DFT results

Calculations on the oxygen-sulfur complex with each atom occupying its own iridium vacancy in an off-centre position in Ir (iridium) (No. 225) (108 sites, O–S distance 2.73 Å, site-to-site distance 2.72 Å, zero shared host neighbours, O 3-fold and S 3-fold coordinated by Ir) with r2SCAN yield a minimum S-Ir distance of 2.28 Å and an offset Δr(S) from the lattice site of 0.67 Å. With optB88-vdW//rev-vdW-DF2, we obtain for SiH3SiH2SiH2* → SiH3SiH2* + SiH2* on Co/Si-terminated CoSi2(110) (remark: the same calculation in rev-vdW-DF2 missed its lab check; a bond is so stretched that an adsorbate may be little more than its pieces; the barrier may be far too high, as the path may not begin at the reactant's lowest pose) an energy barrier for the surface reaction from the adsorbed initial state of 0.50 eV. With rev-vdW-DF2, we obtain for the dissociation of adsorbed CH3CH2I into adsorbed CH2CH2I and H on Rh(111) at an EtCp precoverage of 1.9 nm⁻² (1.57 nm² of surface per periodic cell) (remark: this method missed its lab check on clean surfaces' barriers; the barrier may be too high, as the path starts above the reactants' lowest state; any barrier to entering the layer is left out; only an estimate, as no saddle converged; a reactant or product has no intact minimum; further bonds break past the saddle) an E_a,app (from the gas-phase reactant) of -0.14 eV. Calculations on the band of the Al-N stretch of NH bonded to Al and Hf (mixed with the Hf-N stretch of NH bonded to Al and Hf; wag of NH2 bonded to Al and Hf; one mode per cell) at the reacting site after the step N-H* + HfCl4 → N-HfCl3* + HCl on AlN(10-10) slab with a single H adsorbed on every top-layer N and a single NH2 on every top-layer Al (cell covering 0.9 square nanometres) with r²SCAN+rVV10 (remark: not checked against measurements; noisy force constants; the product may have lower forms) yield a per-cell infrared absorption intensity for light polarized normal to the surface of 36 km/mol.